compound & space group & case & theory & remark & dissolution energy from the elemental solute [eV] \\
\hline
L21 Co2FeAl & - & dilute Cu impurity & r²SCAN & it replaces Co; with a chemical potential of -0.45 eV for the replaced atom & 0.04 \\
WTe2 & Pmn21 & dilute Mn solute & r2SCAN+rVV10 & it replaces W; with a chemical potential of -0.34 eV for the replaced atom & -0.32 \\
A15 trivanadium silicide & - & dilute As impurity & r²SCAN & it replaces Si; with a chemical potential of -1.87 eV for the replaced atom & -1.99 \\
tetragonal V5SiC2 & I4/mcm & dilute Sr impurity & r²SCAN & it replaces V; with a chemical potential of -0.33 eV for the replaced atom & 6.44 \\